First-principles data

At the r2SCAN meta-GGA level, P at the coincidence-site interface formed by Mo(110) and wurtzite-type AlN(000-1) with N termination (one solute atom per 0.84 nm², matched at 6:5 surface cells, rotated by 19.5°, AlN strained by 1.4% and -0.6%) (remark: not checked against measurements; an idealized interface, with no sites tried inside the AlN; includes a transfer of charge that parted faces wouldn't have) shows a ΔE_seg (free surface) for a solute moving from a bulk Mo substitutional site onto the AlN fracture surface, negative if bound of -3.18 eV.
At the r2SCAN meta-GGA level, Ru at the coincidence-site interface formed by Mo(110) and 3C-SiC(111) with Si termination (one solute atom per 0.84 nm², matched at 6:5 surface cells, rotated by 19.5°, SiC strained by 2.3% and 0.2%) (remark: not checked against measurements; an idealized interface, with no sites tried inside the SiC) shows a surface segregation energy, substitutional solute in bulk Mo to the Mo fracture surface, negative if bound of -0.92 eV.